crystal; space group; case; theory; remark; result
bare Ru(0001) surface; -; "reaction HfCl4 → HfCl3* + Cl* at a full inhibitor layer of 1-hexyne (bound by BuCCH → C6H9* + ½ H2; 6.3 per nm²), slab cell with a surface area of 1.57 nm²"; r²SCAN+rVV10; "not checked against measurements; from a constrained structure, not a true saddle; the inhibitors move aside, over an unknown barrier"; "apparent activation energy relative to the separated reactants 6.02 eV; activation barrier from the adsorbed state 6.36 eV; ΔETS = ETS(with inhibitor) − ETS(without inhibitor), best site on each surface 8.83 eV"
inward hopping of N atoms at the Al₃Sc(111) surface with Al/Sc termination; -; adsorbed nitrogen at 4.6 atoms per nm² (4 per cell), only the most loosely bound atom leaving the adlayer, from its most favorable surface site to its most favorable site at most 2.15 Å below the surface; rev-vdW-DF2; not checked against measurements; "overall ΔE‡ (no ZPE correction) 0.82 eV; shift in activation energy due to zero-point vibrations -0.02 eV; rate prefactor ν at 300 °C 5.7e+12 s⁻¹"
monoclinic (P21/c) ZrO2 with Gd on 6.25% of the cation sites, Ga on 6.25% of the cation sites and compensating vacancies on 3.12% of the O sites; -; stress-free, one quasi-random Zr28Gd2Ga2O62 cell; DFT-PBEsol; not checked against measurements; energy difference from the polar Pca2_1 phase, E − E(Pca2_1) -32.1 meV per formula unit
the aqueous equilibrium [Ni(H2O)6]²⁺ + C7H3NO4²⁻ ⇌ [Ni(C7H3NO4)(H2O)3] + 3 H2O; -; ligand, in any protonation state: dipicolinate; ωB97M-V/C-PCM//B3LYP-D4 with no outer waters; the same calculation in ωB97M-V/SMD missed its lab check; log10 of the association constant at 25 °C 26.8
La-doped wurtzite Ga₀.₇₅Sc₀.₂₅N with La on 16.7% of cation sites; -; cell and ions relaxed to zero stress, single Ga₂₈Sc₁₂La₈N₄₈ SQS cell; DFT-HSE06; not checked against measurements; "cell length a 3.420 Å; unit-cell dimension along the c axis 5.326 Å"
I in place of one Si atom 5.1 Å below the Si-terminated C49-TiSi2(021) surface; -; axes a < c < b; r²SCAN+rVV10 on rescaled rev-vdW-DF2 geometries; "the same calculation in rev-vdW-DF2 missed its lab check on pure metals; the real surface would probably be partly covered by its own adatoms"; E_f(I_Si) vs. HI(g) − 0.5 H₂(g) and solid Si 3.37 eV
zinc-blende InP; F4̄3m; Cu at the In position (Cu_In), -2 charge state, excluding phonon scattering by free carriers; HSE06 (partly with r²SCAN force constants) + T-matrix and Boltzmann transport; "the same calculation in r2SCAN missed its lab check on dopants that give free carriers; the defect's scattering is probably a little low; the change in the bonds probably reaches beyond the atoms calculated"; "phonon thermal conductivity at 300 K and a defect density of 1 × 10¹⁷ cm⁻³ 71.7 W m⁻¹ K⁻¹; κL at 300 K with 1 × 10¹⁸ defects/cm³ 71.1 W m⁻¹ K⁻¹; phononic thermal conductivity at 300 K with 1 × 10¹⁹ defects per cubic centimetre 66.4 W m⁻¹ K⁻¹; κ_latt(300 K) at a defect concentration of 1×10²⁰ cm⁻³ 45.2 W m⁻¹ K⁻¹; lattice thermal conductivity at 300 K for a defect concentration of 1 × 10²¹ cm⁻³ 20.1 W m⁻¹ K⁻¹"
amorphous HfO₂ surface with an OH density of 6.7 nm⁻²; -; MoOF4 adsorbed, slab cell with a surface area of 1.19 nm²; r²SCAN+rVV10; "includes a rearrangement of the surface; one patch of a glass that a learned potential made; the adsorbed molecule has a nearly broken bond"; "change in the cell's dipole moment on adsorption (positive if its positive end points outward) -0.97 e Å; adsorption-energy ZPE correction 0.04 eV; harmonic adsorption entropy at 250 °C and 1 bar -189 J/(mol K)"
elementary step SiHI* → SiH* + I* on the Si-terminated (210) surface of TiSi (cell with b < c < a); -; -; optB88-vdW//rev-vdW-DF2; not checked against measurements; reaction energy E_rxn, non-interacting separate adsorbates 0.10 eV
hydrogenated amorphous silicon carbonitride (SiCN:H) with 39% H (modelled as Si36N22C28H54); -; reaction Si-C + HBr → Si-Br + H-C of one molecule with one Si-C bond, at one 1.89 Å bond picked as typical, with the attacked Si bonded to 3 N and 1 C, and the leaving C to 2 H and 2 Si at angles of 107°, 110° and 115° to the bond; r²SCAN+rVV10; "this method missed its lab check on reaction energies; the glass is a bond-switching model; the molecule splits at another bond first"; "free energy change of the reaction at 25 °C with every gaseous species at 1 bar 1.34 eV; free energy change of the reaction at 400 °C with every gaseous species at 1 bar 1.94 eV; free energy change of the reaction at 900 °C with every gaseous species at 1 bar 2.72 eV"
GaAs (F-43m) with Mg on 1.56% of the Ga sites (3.4×10²⁰ cm⁻³); -; periodic array of neutral dopants, at the undoped r2SCAN lattice, no spin-orbit coupling; DFT-r2SCAN; not checked against measurements; EV − EF (undoped host with the same number of holes in jellium) 0.143 eV
gaseous InH; -; -; ωB97X-D3(BJ); -; dipole moment 0.60 D